Simulation summary

## Si(100)-(2×1) slab fully H-capped at the dimers, one H per dimer atom, etch step H2O2(g) → H2O (near the surface, with no covalent bond to it) + O (on the site's own Si and its neighbour Si), with the surface's Si-Si parted (the first reaction of H2O2 near the Si-Si back bond of (*O)(*Si)(*SiH)SiH; O inserted in one of its back bonds), lateral cell area of 1.18 nm²
HSE06-D3(BJ)//r2SCAN+rVV10 with a CCSD(T) cluster correction results
remark: r2SCAN+rVV10 missed its lab check on barriers; another bond may react more easily
energy barrier from the adsorbed state: 0.93 eV
apparent activation barrier relative to the separated reactants: 0.61 eV
backward reaction barrier: 6.57 eV
overall activation barrier (maximum energy increase from any state to a subsequent one): 0.93 eV

## wurtzite GaN in P63mc, #186, point defect Pd_Ga, lowest-energy configuration for each charge state
DFT-HSE06 results
remark: a doubtful electronic state; not checked against measurements
CTL (0/-1) referenced to the valence band edge, cell volume changed hydrostatically by -1.5%: 2.095 eV
CTL (0/-1) referenced to the valence band edge, cell volume changed hydrostatically by +1.5%: 2.046 eV
(0/-1) charge transition level above the VBM at +2% biaxial strain in the (001) plane: 1.873 eV
ε(0/-1) − E_VBM for the lowest-energy orientation under [100] uniaxial stress at -1% strain: 2.007 eV
ε(0/-1) − E_VBM for the lowest-energy orientation under [100] uniaxial stress at +1% strain: 1.988 eV

## polar orthorhombic Hf0.5Zr0.5O2 (space group Pca2_1) with 6.25% of the cations replaced by Ca and 12.5% by Nb, cell and ions relaxed to zero stress, single Hf13Zr13Nb4Ca2O64 SQS cell, single-domain state, 1 along the long axis, 3 along P measured from the fluorite phase
r2SCAN+rVV10 results
remark: not checked against measurements
d33: -2.8 pm/V
d31: -3.6 pm/V
d32: -2.7 pm/V
d15: -2.2 pm/V
d24: 10.1 pm/V
d33,f (clamped film, along c): -4.79 pm/V

## amorphous InZnO_x (In/Zn = 5/1), In atom (bonded to 5 O; 3.03 Å from the defect) at an O vacancy holding two H (charge +2; as one H on metal and a hydroxyl; the missing O was bonded to 4 In and 1 Zn; nearest metals Zn at 2.0 Å, In at 2.3 Å, In at 2.6 Å, In at 2.7 Å and In at 2.8 Å)
DFT-r2SCAN results
remark: such values missed their lab check, which had only other elements; a learned potential made the glass
¹¹⁵In nuclear quadrupole coupling constant (C_Q): 331 MHz
EFG asymmetry parameter η: 0.64